SrScAs (I4/mmm, No. 139) / r²SCAN+SOC (remark: doubtful: it includes the strain energy of another functional's geometry) / energy of formation: -1.07 eV per atom
La2Ru2Ga2C (C2/m, No. 12), (010)-oriented surface, film 10.6 angstroms in thickness / r2SCAN / surface energy: 1.67 J/m²
Nb8W (I4/mmm), (110) surface, 13.8 Å film / HSE06 (remark: doubtful: it includes the strain energy of another functional's geometry) / surface energy: 2.31 J/m²
K3CrO8 (I-42m, No. 121), neutral potassium vacancy (8-fold site), 24 atoms per supercell / r2SCAN / largest spin moment on one atom: 1.166 μB
Ir2Rh7 (P-31m, No. 162), (11-20)-oriented surface, film 7.0 angstroms in thickness / PBEsol / surface energy: 2.87 J/m²
MgPd2Sb (Fm-3m, No. 225), bismuth dopant on an antimony site, site fraction 1/8 / PBEsol / substitution energy: 0.49 eV
infinite-layer CaCuO2, sodium dopant on a copper site, site fraction 1/8 / r2SCAN / density of states within about 0.4 eV of the Fermi level: 0.150 states/eV per atom
A15 Mo3Ge (Pm-3n) / OFR2 / density of states within about 0.4 eV of the Fermi level: 0.497 states/eV per atom
Pd3TeSe3 (Cm) / PBEsol / bulk modulus: 86 GPa
tetragonal AgInSe2, (110)-oriented surface, film 10.7 angstroms in thickness / WC (remark: doubtful: it includes the strain energy of another functional's geometry) / surface energy: 0.32 J/m²
KCuO2, (100) film, about 9 Å thick, with Cs for the outermost K / PBEsol / electron affinity: 2.74 eV
HfTi7Mo6 (Pm) / r2SCAN / volume: 16.4 Å³ per atom
stibnite Sb2S3, molybdenum dopant on an antimony site (5-fold site), site fraction 1/16 / r²SCAN+rVV10 / lattice constant a: 11.44 Å / lattice constant b: 3.817 Å / lattice constant c: 11.20 Å / mean distance from the doped site to its 5 nearest neighbours: 2.484 Å / change in volume per atom: -0.880 %
Hf3Se2Te4 (P3m1), neutral Se vacancy (site 1 of 2), 36-atom cell, from the pure elements / rev-vdW-DF2 / defect formation energy: 4.10 eV
Li2NbVSe4 (P-6m2, No. 187), sodium dopant on a lithium site, site fraction 1/8 / PBEsol / substitution energy: 0.55 eV
double perovskite Ca2FeSbO6, manganese dopant on an iron site, site fraction 1/4 / PBEsol (remark: not the ground state) / substitution energy: -1.08 eV
CrB-type NbB, aluminum dopant on a boron site, site fraction 1/14 / HSE06 / density of states within about 0.4 eV of the Fermi level: 0.201 states/eV per atom
filled β-Mn-type Mo3Pd2N, carbon dopant on a nitrogen site, site fraction 1/4 / r²SCAN+D3(BJ) / density of states within about 0.4 eV of the Fermi level: 0.554 states/eV per atom
Cu3Au-type Pt3In, vanadium dopant on an indium site, site fraction 1/8 / r²SCAN+SOC / density of states within about 0.4 eV of the Fermi level: 0.596 states/eV per atom
CaGaAl2 (Pnma), (001) surface, 5.6 Å film / r2SCAN / surface energy: 0.93 J/m²
Fe6CoPt2Ni (P4mm), (110) surface, 7.7 Å film / PBEsol / density of states within about 0.2 eV of the Fermi level: 0.965 states/eV per atom / spin polarisation near the Fermi level: -44.31 % / largest spin moment on one atom: 3.140 μB
Sr2GeO4 (Fddd, No. 70), (010)-oriented surface, film 5.2 angstroms in thickness / r2SCAN / ionization potential: 5.67 eV
LaAuIn5 (P4/mmm, No. 123), cadmium dopant on an indium site (12-fold site), site fraction 1/20 / r2SCAN / density of states within about 0.4 eV of the Fermi level: 0.406 states/eV per atom
TiPt5P (P4/mmm, No. 123), neutral titanium-on-phosphorus antisite defect, 28-atom supercell, elemental reference states / MACE-MPA-0 (machine-learned potential) / defect formation energy: -0.33 eV
Ag6SiSO8 (I41/amd, No. 141), sodium dopant on a silver site (5-fold site), site fraction 1/12 / HISS (remark: doubtful) / theoretical widest gap near the Fermi level: 2.015 eV
In2PSb (P-1) / PBEsol / density of states within about 0.4 eV of the Fermi level: 0.330 states/eV per atom
HfTiMnRh (P4mm, No. 99), (110)-oriented surface, film 6.5 angstroms in thickness / r²SCAN+rVV10 (remark: doubtful) / theoretical band gap: 0.00 eV
La3Zn2Al, (110) film, about 13 Å thick, with Ga for the outermost Al / r2SCAN / density of states within about 0.2 eV of the Fermi level: 0.835 states/eV per atom
CuInSTe (Cc, No. 9), (010)-oriented surface, film 4.1 angstroms in thickness / r2SCAN / ionization potential: 5.28 eV
TiVO4 (Pmma, No. 51), (100)-oriented surface, film 5.7 angstroms in thickness / r2SCAN / surface energy: 0.67 J/m²
Nb2W, (001) film, about 10 Å thick, with Ta for the outermost Nb / r2SCAN / work function: 4.10 eV
WMoS2Te2 (P21/m, No. 11), scandium dopant on a molybdenum site, site fraction 1/4 / rVV10 / substitution energy: -1.52 eV